First-principles data

Task: estimate the M11 result for Nb substituting for Mo in W2MoSe2Te4 (P-6m2) (1 in 4) (remark: doubtful).
Answer: theoretical widest gap near the Fermi level 1.204 eV, net spin moment of the cell 0.000 μB and largest spin moment on one atom 0.000 μB